DFT results

GGA-PBEsol gives In$_2$GaYN$_4$ (space group Pm) an electron band mass of 0.12 m_0.
GGA-PBE gives CoPt$_3$Ni$_2$Cu$_6$ (space group Pmm2) (ε$_{biax}$ = +2.4% in the (100) plane) a net spin moment of 0.2 μB per atom.
GGA-PBE predicts that Hf4VCN4 (space group R3m) (remark: doubtful) has a net spin moment of 0.0 μB per atom.
GGA-PBEsol gives Al2BN3 (space group P63mc) a cell volume per atom of 9 Å³ per atom.
PET-MAD-S 1.6 (machine-learned potential) gives PtPd (space group Fd$\bar{3}$m) a cell volume per atom of 15 Å³ per atom.
LAK predicts that LiAg$_7$ (space group Fm$\bar{3}$m) (fixed LiPt$_7$ cell) has an average DOS within approximately ±0.2 eV of the Fermi level of 0.245 states/eV per atom.
r²SCAN gives ThPt$_2$Ge$_2$ (space group P4/nmm) (ε$_{biax}$ = -1% in the (001) plane) a calculated E$_{gap}$ of 0.0 eV.
SevenNet-0 (machine-learned potential) gives AlSn (space group Pm$\bar{3}$m) a cell volume per atom of 23 Å³ per atom.
GGA-PBE gives Sn4GeS3Te2 (space group R3m) a cell volume per atom of 27 Å³ per atom.
rSCAN predicts that La2ZrN2S2 (space group P-6m2) (remark: doubtful: it includes the strain energy of another functional's geometry) has a formation energy per atom of -1.7 eV per atom.
PBE0 gives K5Sr2Sb3 (space group I4/mmm) a calculated direct gap E$_g$,dir of 1.681 eV.
GGA-PBEsol gives ordered Sc$_{0.5}$In$_{0.5}$N (space group C2/m) (remark: doubtful) an electron band mass of 0.42 m_0.